Calculated properties

formula & symmetry & case & method & remark & result \\
\hline
RhNiCu$_3$Al$_5$ & P4mm & - & r²SCAN & - & formation energy from the elements -0.50 eV/atom \\
Cd$_4$OS$_3$ & Pmn2$_1$ & uniaxial [100] strain of -1.5% & HSE06 & - & theoretical electronic band gap 1.74 eV \\
Sr$_2$HfTiO$_6$ & I4/m & shear strain of +1.5% between the [001] and [110] directions & HSE06 & - & electron effective mass 0.71 m_0 \\
β-BFO & - & at 2 GPa & PBEsol+DMFT & not the ground state & maximum dynamically screened moment of a d shell in the paramagnetic state 4.691 Bohr magnetons; largest instantaneous d-shell magnetic moment 4.719 Bohr magnetons \\
TiW$_2$Cu & P4mm & - & r²SCAN & - & average volume per atom 15.0 A^3/atom \\
TiRh3 & Pm-3m & - & r²SCAN & - & DOS within ~0.2 eV of E$_F$ 0.864 states/eV per atom; average electron speed at the Fermi level 4.241 10⁵ m/s \\
HfMnCoPt & Pmmm & - & PBEsol & without LO-TO splitting & maximum zone-center phonon frequency (no LO-TO splitting) 257 1/cm \\
CoNi2Al & P4/mmm & - & HSE06 & - & DOS within ~0.2 eV of E$_F$ 0.306 states/eV per atom; spin polarization near the Fermi level -27.09 %; maximum local spin moment 1.852 Bohr magnetons \\